Computed values

Task: estimate the G0W0@ωB97X-D3(BJ)//ωB97X-D3(BJ) result for gaseous GaCl2(NC4H8) (name: dichloro(pyrrolidino)gallium) (remark: not checked against measurements).
Answer: E<sub>B</sub> of occupied level 8 (numbered from the HOMO, degenerate levels grouped) 12.8 eV, E<sub>B</sub> of occupied level 9 (numbered from the HOMO, degenerate levels grouped) 13.1 eV, E<sub>B</sub> of occupied level 10 (numbered from the HOMO, degenerate levels grouped) 13.7 eV, E<sub>B</sub> of occupied level 11 (numbered from the HOMO, degenerate levels grouped) 14.3 eV, E<sub>B</sub> of occupied level 12 (numbered from the HOMO, degenerate levels grouped) 15.1 eV and E<sub>B</sub> of occupied level 13 (numbered from the HOMO, degenerate levels grouped) 15.3 eV